Simulation summary

wurtzite-type ZnO containing Y at 12.5% of cation sites and charge-balancing cation vacancies at 6.25% of cation sites, zero stress, one Zn39Y6O48 special quasirandom structure (SQS)
functional: GGA-PBEsol
remark: the same calculation in r2SCAN+rVV10 missed its lab check
optical permittivity perpendicular to c: 4.70
optical permittivity along c: 4.80